Calculated properties

| compound | space group | system | method | remark | result |
|---|---|---|---|---|---|
| formerly bare ZrN(100) after exchanging 7.2 N per nm² for F at 3 F per N | - | removal of one surface atom as ZrF(g), 0.84 nm^2 surface supercell | RPBE//r²SCAN+rVV10 | not checked against measurements; a rebuilt layer, which a real surface needn't reach; an upper bound; its electronic state is in doubt | E_removal (easiest site found, any ligands from the surface) 4.19 eV |
| In-Ga-O in the amorphous phase (In:Ga at. ratio 1:5) | - | O atom (bonded to 3 Ga; 3.92 Å from the defect) at interstitial H (charge -1; as a hydroxyl; nearest metals Ga at 2.5 Å, Ga at 2.6 Å, Ga at 2.8 Å, Ga at 3.0 Å and Ga at 3.2 Å) | HSE06 on r²SCAN geometries | such values missed their lab check; a learned potential made the glass; metals trap two of the electrons, and in HSE06 such forms are almost never as stable as charge +1; includes a lasting rearrangement of the glass | ¹⁷O quadrupolar coupling constant C_Q 3.42 MHz |
| gaseous BBr3 | - | name: boron tribromide | G0W0@ωB97X-D3(BJ)//ωB97X-D3(BJ) | - | negative of the energy of occupied level 1 relative to vacuum, counted from the highest, degenerate levels grouped 10.6 eV; negative of the energy of occupied level 2 relative to vacuum, counted from the highest, degenerate levels grouped 11.4 eV; negative of the energy of occupied level 3 relative to vacuum, counted from the highest, degenerate levels grouped 13.1 eV; negative of the energy of occupied level 4 relative to vacuum, counted from the highest, degenerate levels grouped 14.3 eV; negative of the energy of occupied level 5 relative to vacuum, counted from the highest, degenerate levels grouped 16.9 eV |
| bixbyite In2O3 | Ia-3 | As on O's site, charge +2, spin 1/2, about C1 symmetry, nucleus: In with 5 O at 2.09 to 2.24 Å and 1 As at 2.76 Å, 2.76 Å from the atom with the most spin | r²SCAN on HSE06 geometries | this charge is never the stable one; the isotropic part lacks core polarization | indium-115 isotropic HFC constant -30.2 MHz; axial component of the ¹¹⁵In hyperfine tensor, (A∥ − a_iso)/2 18.0 MHz |
| baddeleyite (zirconia) | - | (F_O–Ti_Zr) defect complex, charge +1, on the O site with 3 Zr at 2.05 to 2.16 Å, atom: Ti with 6 O at 1.88 to 2.29 Å and 1 F at 2.14 Å, part of the defect | HSE06 ΔSCF on r²SCAN geometries | such values missed their lab check, which had only other elements | ΔE_B(Ti 2p) relative to Ti_Zr (q = 0) 0.35 eV |
| clean Pd(111) single-crystal surface | - | ordered monolayer of the amine C6H7N (R-NH2 → RNH2*, R = phenyl), 3.81 molecules per square nanometre, with 2 in the computational cell | rev-vdW-DF2 | this kind of calculation missed its lab check; r2SCAN+rVV10's magnetism here may be an artefact; such changes were mostly too negative | ΔWF upon coating -2.16 eV |
| SiBrI3 adsorbed on Si-terminated C49-TiSi2(021) (axes a < c < b) | - | - | detailed balance with unit sticking on rev-vdW-DF2 | this method missed its lab check on binding energies; some starts fell apart, so it may be short-lived | log10 of the desorption rate constant in s⁻¹ at 200 °C 11.6; log10 of the desorption rate constant in s⁻¹ at 300 °C 12.5; log10 of the desorption rate constant in s⁻¹ at 400 °C 13.2 |
| amorphous In-Zn oxide (In:Zn = 1:3) | - | O atom (bonded to 5 Zn; to 4 Zn without the defect; 2.47 Å from the defect) at an O vacancy holding one H (charge -1; as H on metal; the missing O was bonded to 1 In and 3 Zn; nearest metals Zn at 1.3 Å, In at 2.0 Å, Zn at 2.1 Å, Zn at 2.3 Å and Zn at 3.1 Å) | DFT-r2SCAN | not checked against measurements; a learned potential made the glass; it may ionize in a larger cell; metals trap two of the electrons, and in HSE06 such forms are almost never as stable as charge +1; without the cell's charged background, about 0.2 eV higher per unit of positive charge; with the core hole its sign may differ | O 1s binding energy shift in the initial-state approximation, relative to the O mean in the pristine film -0.13 eV; O 1s BE shift (initial state only, same atom, defective minus pristine) 0.05 eV |
| clean Al(111) single-crystal surface | - | ordered monolayer of the amine C12H27N (R-NH2 → RNH2*, R = dodecyl), 3.63 molecules per square nanometre, with 1 in the computational cell | rev-vdW-DF2 | - | number of gauche defects in the tails 0 per cell; average number of bonds to the surface 1 per molecule; N(molecule)–Al(surface) bond length 2.14 Å |
| (10-10)-oriented AlN whose outermost Al atoms each carry one OH and whose outermost N atoms each carry one H | - | Al atom (bonded to 3 C, and to O of the surface) of intact adsorbed AlMe3, at a coverage of 1.08/nm² | r²SCAN on r²SCAN+rVV10 geometries | the surface is metastable, as it has a lower form | Bader atomic charge q(Al) in the electronic ground state 2.32 e; final-state Bader charge of Al, including the core-hole charge 2.43 e; gain in QTAIM electron population of the adsorbate due to the core hole (exaggerates the charge transfer) 0.14 |
| Ir(100) slab with a SiF adsorbate layer | - | cell cross-section 1.19 nm^2 | rev-vdW-DF2 | - | φ (coverage 8.4 nm⁻²) 6.57 eV; mean Bader charge per adsorbate at 8.4 per nm² 1.03 e; φ (coverage 10.1 nm⁻²) 6.45 eV; mean Bader charge per adsorbate at 10.1 per nm² 1.14 e; φ (coverage 10.9 nm⁻²) 6.38 eV; mean Bader charge per adsorbate at 10.9 per nm² 1.19 e |
| clean InP (110) facet | - | reaction Sb (adatom) + P (top layer) → Sb (top layer) + P (adatom) (an adatom's exchange into the top layer), periodic surface cell, 1.47 nm² | transition-state theory on HSE06-D3(BJ)//r²SCAN+rVV10 | not checked against measurements | log10[k(400 °C)/s⁻¹] 5.3; log10[k(550 °C)/s⁻¹] 6.7; log10[k(700 °C)/s⁻¹] 7.7 |